First-principles data

According to PBEsol+DMFT, a neutral Mo vacancy (Vac(Mo)) in ordered VW0.5Mo0.5Te4 [P3m1] (48-atom cell) has a largest lasting magnetic moment of any d shell in the paramagnetic regime of 0.785 Bohr magnetons and a maximum instantaneous local moment of a d shell of 2.004 Bohr magnetons. At the PBEsol+DMFT level, Fe substituting for Ru in Ca2LaRuO6 [R-3] (1 in 4) shows a largest lasting magnetic moment of any d shell in the paramagnetic regime of 3.047 Bohr magnetons and a maximum instantaneous local moment of a d shell of 3.282 Bohr magnetons.